Simulation summary

hydroxyl-covered monoclinic ZrO2(-111) with a bridging OH density of 4.5 × 10¹⁴ cm⁻², surface O atom (bonded to H and Zr, and to C of the adsorbate; 0.8 Å above the adsorbate-free surface's top heavy atom) beside intact adsorbed MeCHO, θ = 0.75 nm⁻² by PBEsol ΔSCF on r2SCAN+rVV10 geometries (remark: its lab check passed, but had no case like this; a bond of the surface opens) -> E_B(O 1s) (adsorbate-free surface E_vac = 0, calibrated to one experimental line) 537.78 eV, ΔE_B(O 1s) relative to the substrate line 2.95 eV
product complex for the gas-phase ligand-exchange reaction WOCl4 + In(CH3)3 → WO(CH3)Cl3 + In(CH3)2Cl, spin multiplicity 1 by PW6B95-D3(BJ)//ωB97X-D3(BJ) (remark: not checked against measurements) -> relative enthalpy ΔH at 298 K (isolated reactants taken as zero) -134.6 kJ/mol
a shorted capacitor of polar (Pca21) HfO2 (001) between Mo(110) electrodes, 8 cation planes thick, bcc Mo strained to fit the film, abrupt single-domain model, polarization counted from cubic fluorite, with 1/2 O removed for each outermost cation at its top interface by r2SCAN+rVV10 (remark: not checked against measurements) -> difference in average electron barrier height of the two interfaces (polarization up minus down) -0.73 eV, [E(P↑) − E(P↓)]/A 0.29 J/m², V_top for equally stable P↑ and P↓ states (first order) -0.27 V
O_i near the a-HfO2/a-SiO2 interface, distance to interface 2 = 3.4 Å, in a-HfO2, CN(O) = 2 at q = +2, CN(Hf) = 4 at q = -2 by TASK (remark: one site in one model; a metastable level in HSE06; the glass itself may hold the carrier; includes a wider rearrangement of the stack; the defect moves or rebonds away from this site; the same calculation in HSE06 missed its lab check) -> trap energy E_T − E_V for the -1/-2 transition, with respect to the a-HfO2 valence band 0.75 eV
PtAl2 in Fm-3m, S trapped at a vacancy of Pt by r2SCAN (remark: not checked against measurements; the lowest interstitial has a host atom off its site, which may take a high barrier to reach; in the undisturbed crystal it would dissolve less, bind to vacancies much more strongly and perhaps move faster) -> common logarithm of the vacancy content per matrix atom that puts half of the S in S–vacancy complexes at 100 °C -33.1, common logarithm of the vacancy content per matrix atom that puts half of the S in S–vacancy complexes at 400 °C -18.4, common logarithm of the vacancy content per matrix atom that puts half of the S in S–vacancy complexes at 800 °C -11.5
gas-phase protolysis Ru(dmpd)2 + CH3OH → Ru(CH3O)(dmpd) + Hdmpd, Hdmpd: 2,4-dimethyl-1,3-pentadiene, dmpd: 2,4-dimethylpentadienyl by r2SCAN-D4//ωB97X-D3(BJ) (remark: the same calculation in ωB97M-V missed its lab check on transition metals' reaction enthalpies) -> ΔH_rxn at 298 K 123.9 kJ/mol
β-Si3N4(0001) with 6.0 NH2 and 6.0 NH per nm², intact adsorbed Hf(NEtMe)4, coverage 0.67 per nm² by r2SCAN on r2SCAN+rVV10 geometries -> adsorbate-induced vacuum level shift relative to the adsorbate-free surface -0.10 eV
As2Se3 in C2/m, interstitial Ta, in the growth that favours it most, with chemical potentials relative to the elements of -2.43 eV for Ta by r2SCAN+rVV10 with HSE06 band edges (remark: a lower state may be missing; not checked against measurements) -> E_f(q = +4, E_F = E_VBM) 0.42 eV
unsupported (100) nanosheet comprising 6 cationic layers of orthorhombic Pca21-Hf0.5Zr0.5O2, Ps ∥ c, alternate-plane Hf/Zr order, 1 × (3 O substituted by 2 N) per face per 26 Å² cell by one-shot HSE06 on r2SCAN+rVV10 orbitals and geometries (remark: not checked against measurements; the bare film is only metastable) -> net energy cost per swap of 3 O in the bare film for 2 N, supplied by NH3 with loss of H2O (negative if downhill) 4.880 eV, Δ(E_vac − E_VBM) relative to the bare film (bulk VBM, mean of the two faces) 0.21 eV
O vacancy in the interfacial region between an amorphous Al2O3 film and the ZnO(11-20) substrate, ZnO side of interface 2, depth 3.9 Å, 4 Zn first neighbours by HSE06 (remark: one site in one model) -> M_tot (spin) for charge state +2 0.00 Bohr magnetons, shortest distance between Zn atoms on opposite sides of the vacancy, charge state +2 3.91 Å
amorphous gallium-zinc oxide (1:5 Ga:Zn), Zn atom (bonded to 5 O; 3.17 Å from the defect) at an O vacancy with one H 2.4 Å away (charge -1; as H on metal; the missing O was bonded to 4 Zn; the metals nearest to the vacant site are Zn at 1.6 Å, Zn at 1.6 Å, Zn at 1.8 Å, Zn at 2.3 Å and Zn at 3.2 Å) by r2SCAN (remark: not checked against measurements; a learned potential made the glass; the structure isn't a minimum in HSE06; it may ionize in a larger cell; metals trap two of the electrons, and in HSE06 such forms are almost never as stable as charge +1; without the cell's charged background, about 0.2 eV higher per unit of positive charge; with the core hole its sign may differ) -> Zn 1s binding energy shift without final-state effects, relative to the Zn average in the defect-free film -0.39 eV, initial-state Zn 1s core-level binding energy shift relative to the same atom in the defect-free structure -0.19 eV
monoclinic HfO2 in P21/c, Y on Hf's site next to Zr on Hf's site, charge 0, spin 1/2, about C1 symmetry, nucleus: Hf with 7 O at 2.05 to 2.18 Å, 2.16 Å from the atom with the most spin by HSE06 -> spin density integrated over the atom's Voronoi cell -0.014 electrons, PAW-sphere s spin population of the atom -0.001 electrons, local p-channel spin population (PAW-sphere projection) -0.001 electrons, d contribution to the site's PAW-sphere spin magnetisation -0.014 electrons
amorphous gallium-zinc oxide (5:1 Ga:Zn), O atom (neighbours Ga at 1.82 Å (which has 4 O), Ga at 1.85 Å (4 O), Zn at 2.05 Å (5 O)), undefected host, quenched structure no. 2, broadening width 1 eV, energies corrected to reproduce the experimental peak in ZnO by LAK with a full core hole on r2SCAN geometries (remark: not checked against measurements; a learned potential made the glass) -> absolute height of the 1st of 2 peaks in the oxygen K-edge absorption spectrum 1.37 Mb, σ_peak (O K-edge, 2nd of 2 peaks) 0.40 Mb
InP in #216, substitutional Ni on the In site at the P-core 90° Shockley partial, Burgers vector 1/6⟨112⟩, line along ⟨110⟩, glide plane (111), core structure: glide set, with the double-period reconstruction, one defect per 16.7 Å of line by dielectric-dependent r2SCAN hybrid on r2SCAN geometries (remark: the same calculation in r2SCAN missed its lab check in Si; includes the potential of a charged line, which depends on the cell) -> defect–dislocation interaction energy at defect charge q = -1, with attraction counted as positive 0.71 eV
gas-phase protolysis Pt(CH3)(NH2)2Cp + NH3 → Pt(NH2)3Cp + CH4 by ωB97M-V//ωB97X-D3(BJ) (remark: this method missed its lab check on activation energies) -> H(TS) − H(separated reactants) at 298 K on the singlet (S = 0) surface 170.7 kJ/mol
gaseous ZrMe3, name: trimethylzirconium by binary-encounter-Bethe (BEB) theory on G0W0 levels//ωB97X-D3(BJ) (remark: not checked against measurements) -> σ_max (total electron-impact ionization) 16.5 Å², electron energy at which the ionization cross section peaks 65 eV
MoP in #187, Si dissolved, chemical potentials bounded by the elemental phases or spontaneous vacancy formation, competing compounds not considered by optB86b-vdW on r2SCAN geometries (remark: the same calculation in r2SCAN missed its lab check) -> equilibrium E_a for P-vacancy-assisted diffusion from the ground-state site, Mo-rich 3.69 eV, equilibrium E_a for P-vacancy-assisted diffusion from the ground-state site, P-rich 5.06 eV
monoclinic Ga2O3, F-on-O substitution complexed with a Li-on-Ga substitution (FO–LiGa), charge +1, spin 1, on the Ga site with 4 O at a mean 1.84 Å and the O site with 3 Ga at a mean 1.91 Å, about Cs symmetry, nucleus: O with 3 Ga at 1.85 to 2.00 Å, 2.48 Å from the atom with the most spin, mean of 2 alike by r2SCAN on HSE06 geometries -> oxygen-17 quadrupole coupling constant (QCC) 2.48 MHz, spin density integrated over the atom's Voronoi cell 0.173 electrons
the reaction BBr* + H* → HBr* + B* on W(110) by rev-vdW-DF2 (remark: not checked against measurements) -> reaction energy for separately adsorbed reactants and products 1.74 eV
Si(111), with one H on each top Si atom, etch step Br2(g) → Br (on a further H) + Br (on a further Si), with the surface's Si-Si and Si-H parted, which frees HBr, with the surface's Si-H formed (the first reaction of Br2 near the Si-Si back bond of (*Si)2SiBr2; once the site has reacted with 1 HBr), 1.15 nm² cell by transition-state theory on rev-vdW-DF2//r2SCAN+rVV10 (remark: r2SCAN+rVV10 missed its lab check on barriers; another bond may react more easily) -> log10 r (r in s⁻¹ per free site) from the gas phase at 1 Torr, 25 °C -4.1, log10 r (r in s⁻¹ per free site) from the gas phase at 1 Torr, 250 °C -1.6, log10 r (r in s⁻¹ per free site) from the gas phase at 1 Torr, 600 °C -0.1, log10 of the rate constant (s⁻¹) from the adsorbed state at 25 °C -0.1, log10 of the rate constant (s⁻¹) from the adsorbed state at 250 °C 5.1, log10 of the rate constant (s⁻¹) from the adsorbed state at 600 °C 7.9
FeAl in #221, stretched along [100], otherwise unconstrained by r2SCAN (remark: a lower, probably false magnetic state was set aside; run without spin, though a magnetic state lies lower at the highest stress) -> deformation energy ΔE at 1% strain in tension 0.7 meV/atom, deformation energy ΔE at 2.5% strain in tension 4.2 meV/atom, deformation energy ΔE at 5% strain in tension 16.1 meV/atom
amorphous multicomponent oxide with In, Ga and Zn cations in a mole ratio of 1:1:2, In atom (with a share of the trapped electrons; neighbours O at 2.12, 2.18 and 2.50 Å; nearest metal Zn at 2.68 Å; 3.03 Å from the defect) at an O vacancy holding one H (charge -1; as H on metal; the missing O was bonded to 2 In and 2 Zn; nearest metals Zn at 1.9 Å, In at 2.1 Å, Zn at 2.7 Å, In at 3.0 Å and Ga at 3.2 Å) by HSE06 on r2SCAN geometries (remark: such values missed their lab check, which had only other elements; a learned potential made the glass; metals trap two of the electrons, and in HSE06 such forms are almost never as stable as charge +1) -> C_Q(¹¹⁵In) 428 MHz, asymmetry parameter of the nuclear quadrupole interaction 0.82
initially bare Si-Co-Si-trilayer-terminated CoSi2(111) after adsorption of 16.4 Br per nm², removal of one surface atom as Co(g), 1.10 nm² supercell by RPBE//r2SCAN+rVV10 (remark: not checked against measurements; a rebuilt layer, which a real surface needn't reach; an upper bound; r2SCAN+rVV10's magnetism here may be an artefact) -> removal energy at the easiest site found, with any ligands taken from the surface 5.09 eV
Hf(NMe2)4/NiO(100), bare surface, 0.73 intact molecules per nm² by rev-vdW-DF2//r2SCAN+rVV10 (remark: not checked against measurements; no Hubbard U) -> adsorption energy E_ads (negative = exothermic) -3.04 eV
ordered In0.125Al0.875N in #8, Pt-on-In substitution (PtIn), ordered phase of the alloy by r2SCAN with HSE06 band edges -> q_min (lowest stable charge state) -3 e
atomic C on the (110) facet of CoAl terminated by both Al and Co, precovered with 6.6 CO per square nanometre, supercell area of 0.91 nm² by RPBE//rev-vdW-DF2 (remark: the same calculation in rev-vdW-DF2 missed its lab check on clean surfaces; the layer rearranges into a higher form than its reference, and a lower one may exist) -> formation energy referenced to gas-phase CH4 and H2 2.63 eV, coverage-induced change in adsorption energy from the clean surface (positive if weaker) 0.68 eV
bare Co(0001), ordered monolayer of the amine C10H6F17N (R-NH2 → RNH2*, R = 1H,1H,2H,2H-perfluorodecyl), 3.17 molecules per nm², 1 per cell by optB88-vdW on rev-vdW-DF2 geometries (remark: this kind of calculation missed its lab check; such changes were mostly too negative; noisy by about 0.05 eV) -> coating-induced work function change -1.32 eV
amorphous multicomponent oxide with In, Ga and Zn cations in a mole ratio of 3:2:1, mean spectrum of 8 random O atoms, undefected host, quenched structure no. 6, broadening width 1 eV, energies corrected to reproduce the experimental peak in ZnO by r2SCAN with half a core hole (remark: not checked against measurements; a learned potential made the glass) -> absolute height of the 1st of 2 peaks in the oxygen K-edge absorption spectrum 0.86 Mb, σ_peak (O K-edge, 2nd of 2 peaks) 0.80 Mb
amorphous gallium-zinc oxide (2:1 Ga:Zn), Ga atom (bonded to 5 O; 2.70 Å from the defect) at interstitial H (charge -1; as a hydroxyl; nearest metals Ga at 2.4 Å, Zn at 2.5 Å, Zn at 2.6 Å, Zn at 2.6 Å and Ga at 2.7 Å) by LAK on r2SCAN geometries (remark: such values missed their lab check; a learned potential made the glass; metals trap two of the electrons; includes a lasting rearrangement of the glass) -> ⁷¹Ga quadrupolar coupling constant C_Q -10.1 MHz
the aqueous cleavage of the Si-N bond of SiF2-NH in the ring SiF2NH(SiH2NH)3 (a cluster model of silicon nitride) by water, 3 further explicit waters, in pure water, associative path by LC-ωPBE-D3(BJ)/SMD//B3LYP-D4 (remark: this method missed its lab check; the change with temperature is unreliable; ωB97M-V's Si-N barriers are far below those from measured etch rates) -> base-10 logarithm of the per-bond Eyring rate (s⁻¹) in neat water at 80 °C 5.5, base-10 logarithm of the per-bond Eyring rate (s⁻¹) in neat water at 160 °C 5.4
(0001) face of bare ruthenium, ordered monolayer of the sulfonic acid C6H6O3S (R-SO3H → RSO3* + ½ H2, R = phenyl), 3.17 molecules per square nanometre, with 1 in the computational cell by BEEF-vdW on rev-vdW-DF2 geometries (remark: this kind of calculation missed its lab check; such changes were mostly too negative) -> coating-induced work function change -2.49 eV
the reaction Cu(Me-amd)* → Cu(CH3NC(CH3)NCH2)* + H* on Al-terminated θ-CuAl2(001) precovered with 15.7 Al per nm², 1.46 nm² cell, Me-amd: N,N'-dimethylacetamidinate by rev-vdW-DF2 (remark: this method missed its lab check on clean surfaces' barriers; the surface itself rearranges; an adsorbed state may be short-lived; no saddle was found on the path) -> E_a along the proposed path (from the adsorbed reactant) 1.51 eV